Calculations on a TiCoGeSi(100) slab [Pmn2₁] (5.7 Å thin film) with DFT (r2SCAN) yield a surface energy per unit area of 1.51 J/m2. With LDA (VWN), we obtain for ScZr₃S [Pm3̄m] an electronic density of states near the Fermi level (within about 0.4 eV) of 0.977 states/eV per atom. With DFT (PBEsol), we obtain for Sc₆Pd₂Ga₃Sn [I4mm] a bulk modulus B0 of 91 GPa. With PET-MAD-S 1.6 (machine-learned potential), we obtain for CsGeSbBr₆ [P312] (remark: without LO-TO splitting) a highest Γ-point phonon frequency of 190 1/cm. Calculations on Y₃PS₂ [P3̄m1] with DFT (PBEsol) yield an electronic density of states near the Fermi level (within about 0.2 eV) of 0.360 states/eV per atom, a Voigt–Reuss–Hill shear modulus of 58.79 GPa, a VRH-averaged elastic modulus E of 147.2 GPa, an elastic stiffness coefficient c11 of 173.9 GPa, an elastic stiffness coefficient c12 of 50.87 GPa and an elastic stiffness coefficient c13 of 73.41 GPa. Calculations on a neutral Ruᵢ center in SrRuP [P4/nmm] (24-atom host supercell) with hybrid DFT (HSE06) yield an electronic density of states near the Fermi level (within about 0.4 eV) of 0.414 states/eV per atom. Calculations on Ba2WMoO8 [I-4] with mBJ yield a calculated largest gap near EF of 4.954 eV and a calculated HOMO-LUMO gap of 4.954 eV. With DFT-LDA, we obtain for a Fe_Al center (next to 3 C) in Al₆C₃N₂ [R3̄m] (1/24 substitution) (remark: doubtful: it includes the strain energy of another functional's geometry) a substitution energy of 2.27 eV. Calculations on a neutral V_Rh center in RuRhCo [I4mm] (27-atom host supercell) with DFT (PBEsol) (remark: doubtful) yield a M_tot per cell of 7.298 Bohr magnetons. Calculations on CdHg5S2Se4 [P1] with B3PW91 (remark: doubtful: the run may have ended in a false, metastable or unconverged electronic or spin state) yield a calculated band-gap energy of 0.42 eV. With hybrid DFT (HSE06), we obtain for Cd3Zn4S7 [Cm] a calculated largest gap near EF of 2.618 eV and a calculated HOMO-LUMO gap of 2.618 eV. Calculations on a neutral Hf vacancy (site 1 of 2) in Hf2TiGeO8 [Pmmm] (36-atom cell, from the pure elements) with DFT (r2SCAN) (remark: doubtful) yield a ΔEf of 17.02 eV. Calculations on a N_O center (site 1 of 4) in CuZnP₂O₇ [C2] (1/28 substitution) with BEEF-vdW (remark: doubtful: it includes the strain energy of another functional's geometry) yield a substitution energy of 4.32 eV. With AM05, we obtain for a neutral Siᵢ center in Ba₅Ga₅Si [P6̄m2] (33-atom host supercell) an electronic density of states near the Fermi level (within about 0.4 eV) of 0.443 states/eV per atom. With HLE17, we obtain for a two-dimensional structure of CrSeI [Pmmn] (3-layer slab) (remark: doubtful) a WF of 7.16 eV. Calculations on Y2Pd2Au [P4/mbm] with PET-OMAD-S (machine-learned potential) (remark: without LO-TO splitting) yield a highest Γ-point phonon frequency of 198 1/cm. With DFT (PBEsol), we obtain for a Cl_Se center (site 4 of 10) in Nb₃Se₅ [P1] (1/30 substitution) a substitution energy of 0.45 eV. With hybrid DFT (HSE06), we obtain for a TaVMoC₂(112̄0) slab [R3m] (7.6 Å thin film) an electronic density of states near the Fermi level (within about 0.2 eV) of 0.443 states/eV per atom. With DFT (PBEsol), we obtain for CeOBiS₂ [P4/nmm] (remark: doubtful) an electronic density of states near the Fermi level (within about 0.2 eV) of 1.845 states/eV per atom. With r2SCAN+rVV10, we obtain for a Ru_Ta center in Ta₂O₅ [Cmmm] (1/8 substitution) a substitution energy of 8.05 eV. Calculations on a two-dimensional structure of RhSbSe₄ [C2/m] (2-layer slab) with PET-MAD-S 1.6+D3(BJ) (machine-learned potential) yield a cleavage energy of 0.41 J/m2. With optB88-vdW, we obtain for a Nb₆VPt(100) slab [I4/mmm] (11.4 Å thin film) a WF of 4.08 eV. With DFT-LDA, we obtain for Fe₂Co₂Ge [R3̄m] an electronic density of states near the Fermi level (within about 0.2 eV) of 0.827 states/eV per atom, a degree of spin polarisation around EF of -44.41 % and a largest single-site spin moment (m_max) of 2.443 Bohr magnetons. Calculations on a PbZrO₃(100) slab [P2₁/c] (13.9 Å thin film) with DFT (PBEsol) yield an IP of 5.33 eV.